Calculated properties

compound & system & theory & remark & vertical level above valence band of 4H-SiC (charge +2 to +1) [eV] & relaxation energy after the vertical transition (charge +2 to +1) [eV] & vertical level above valence band of 4H-SiC (charge +1 to +2) [eV] & relaxation energy after the vertical transition (charge +1 to +2) [eV] & mass-weighted displacement ΔQ between the charge states (+2/+1) [amu^½ Å] \\
\hline
an O vacancy near the interface of nitrided SiO2 on the polar faces of 4H-SiC & 3.0 Å into the amorphous SiO2 from interface 1, the Si face, (0001), of 4H-SiC against nitrided SiO2, at a site bonded to 2 Si & HSE06 & one site in one model; a metastable level; a lower state of another sort isn't counted; this method missed its lab check & 2.97 & 1.75 & -0.03 & 1.25 & 2.9 \\